ordered In0.4Al0.6As0.6Sb0.4 (Imm2, No. 44), Te(Sb) defect (next to 4 Al), 1/10 substitution by r²SCAN (remark: doubtful) => energy of substitution 0.31 eV
Sr2PtNSb (P4/mmm), Sn substituting for Sb, 1 in 6 by optB88-vdW => density of states within about 0.4 eV of the Fermi energy 0.328 states/eV per atom
rubidium zinc phosphide (RbZnP) (P63/mmc, No. 194) by r²SCAN+D4 (remark: doubtful) => electron effective mass 0.41 m₀
gamma-Nb4N3, Zn(Nb) defect (5-fold site), 1/20 substitution by r²SCAN+SOC (remark: doubtful: it includes the strain energy of another functional's geometry) => energy of substitution 2.11 eV
lanthanum iridium cobalt oxide (LaIrCoO6) (P312, No. 149), (11-20) surface plane, 5.0 Å thick film by r²SCAN+rVV10 => highest spin moment of any atom 2.752 μB
intermetallic CrRh3 (11-20) (P-6m2, No. 187), 5.3 Å thick film by r²SCAN => mean NN distance 2.393 Å, slab thickness d between the centres of the outermost atoms 3.918 Å, shortest nearest-neighbor distance 2.258 Å
cadmium iodide (CdI3) (C2, No. 5), neutral V(Cd) defect, Cd-rich limit, 32-atom supercell by r²SCAN => defect formation enthalpy ΔHf 3.38 eV
sodium niobium selenide (Na3NbSe4) (I-43m, No. 217), (001) surface plane, 11.0 Å thick film by TASK => IP 6.17 eV
tantalum niobium tungsten carbide (Ta2NbWC2) (P3m1, No. 156), (11-20) surface plane, 9.3 Å thick film by HSE06 => density of states within about 0.2 eV of the Fermi energy 0.425 states/eV per atom
intermetallic Co2Pt, film, in (110) orientation,, thickness ≈ 7 Å, indexed as {100} in the underlying cubic cell, Fe substituted for the outermost Co by BEEF-vdW => work function φ 5.13 eV
intermetallic W6Mo (110) (C2/m, No. 12), 8.7 Å thick film by EAM (force field) => surface energy σ 2.82 J m-2
intermetallic LaPdGa (P31m, No. 157), Zn(Ga) defect, 1/9 substitution by r²SCAN+SOC => density of states within about 0.4 eV of the Fermi energy 0.598 states/eV per atom
SrAgAl2Si (Imm2), (010) surface, 4.4 Å film by r²SCAN => work function φ 3.45 eV
MnPt6Ni5 (P2/m), (001) surface, 6.5 Å film by HSE06 => net spin moment 1.05 μ_B/atom
ordered Al2SiSe0.5S0.5 (I-4, No. 82) by LDA => longitudinal sound speed in the polycrystalline material 6.596 km/s, vt (polycrystal) 3.582 km/s, elastic-constant Debye temperature TD 424.6 K
ordered Ga0.5Al0.5As0.125Sb0.875 (Cm, No. 8) by r²SCAN => length of lattice vector a 14.29 Å, b lattice parameter 4.318 Å, length of lattice vector c 14.92 Å